Calculated properties

| compound | space group | system | method | bulk modulus B [GPa] |
|---|---|---|---|---|
| ordered Sr₀.₇₅Ca₀.₂₅S | P4/mmm, tetragonal | - | DFT-PBEsol | 55 |
| LaZnGa | Ima2 | - | DFT-PBEsol | 63 |
| La2PbI2 | R-3m | - | PET-OMat-S+D3(BJ) (machine-learned potential) | 21 |
| diindium selenide (In₂Se) | P3̄m1, trigonal | - | optPBE-vdW | 20 |
| AlTaNi₂ | P4/mmm, tetragonal | - | SevenNet-l3i5 (machine-learned potential) | 180 |
| Ti5Ni6Al | Immm | on the lattice of Ti5Ru6Al | DFT-PBEsol | 114 |
| Ag₂MgSnSe₂Te₂ | C2, monoclinic | - | PET-OMat-S (machine-learned potential) | 39 |
| NbCo4Ti5 | P4/mmm | - | PET-OMat-S (machine-learned potential) | 149 |
| Cu₇In | Fm3̄m, cubic | - | PET-OMAD-S (machine-learned potential) | 131 |
| Ge₇Si₂C | R3m, rhombohedral | - | PET-OMat-S (machine-learned potential) | 70 |
| Al5Ag | Pmma | - | PET-OMat-S (machine-learned potential) | 75 |
| SrPdF₆ | R3̄m, rhombohedral | - | PET-MAD-S 1.6 (machine-learned potential) | 64 |